Computed values

When ZrF4 (space group #68) is calculated with HSE06+D3, the computed bandgap is 7.89 eV.
We ran DFT (LDA) on ZrTa2 (space group #227) and found that its D(E) averaged from about 0.4 eV below to about 0.4 eV above E_F is 1.745 states/eV per atom.
We ran DFT-PBEsol on the (100) surface of tetragonal CrB (space group I41/amd) (5.8 Å film) and found that its net spin moment is 0.32 μB per atom.
We ran r2SCAN+rVV10 on a neutral N interstitial in Ca2MnPt4Ga3 (space group #115) (30-atom cell, from the pure elements) (remark: doubtful: it includes the strain energy of another functional's geometry) and found that its E_f is 0.67 eV.
We ran DFT-HSE06 on the (110) face of Sc3Au2Cu (space group #123) (9.4 Å film) and found that its D(E) averaged from about 0.2 eV below to about 0.2 eV above E_F is 0.661 states/eV per atom.
We ran DFT-HSE06 on In substituting for Cd in Cd4HgSeTe4 (space group I-4) (8.33% In) and found that its computed maximum gap around the Fermi energy is 0.912 eV and its computed energy gap between occupied and unoccupied states is 0.000 eV.
When an ultrathin sheet of Hf3VS2Se6 (space group #8) (2 layers) is calculated with rVV10, the work function φ is 5.73 eV.
We ran SCAN on a substitutional Au impurity at the W site in tungstenite (WS2) (space group #194) (1 in 8) (remark: doubtful: it includes the strain energy of another functional's geometry) and found that its energy of substitution is 6.30 eV.
When In2Al4AsPSb4 (space group #8) is calculated with DFT-HSE06, the V/N is 28.4 Å³ per atom.
When Ta2WMoS8 (space group P3m1) is calculated with r2SCAN+D3(BJ), the lattice constant a is 3.246 Å and the lattice parameter c is 24.59 Å.
When a substitutional Na impurity at the Li site in LiNbO2 (space group #194) (12.5% Na) is calculated with RS-DDH, the computed maximum gap around the Fermi energy is 2.352 eV and the computed energy gap between occupied and unoccupied states is 2.352 eV.
We ran r2SCAN+D3(BJ)-ATM on a substitutional Te impurity at the S site in Bi2SO6 (space group #15) (1 in 4) and found that its computed maximum gap around the Fermi energy is 2.404 eV and its computed energy gap between occupied and unoccupied states is 2.404 eV.
When the (001) face of K2UO4 (space group #139) (19.8 Å film) is calculated with DFT-HSE06, the surface energy is 0.19 J/m2.
When Y8CoAg2 (space group #12) is calculated with vdW-DF2, the D(E) averaged from about 0.4 eV below to about 0.4 eV above E_F is 1.042 states/eV per atom.
We ran DFT-HSE06 on Zr5Ru (space group #123) (remark: doubtful: it includes the strain energy of another functional's geometry) and found that its formation energy from the elements is -0.23 eV per atom.
When the (100) face of ZrNbGa (space group #129) (9.6 Å film) is calculated with DFT-HSE06, the work function φ is 3.68 eV.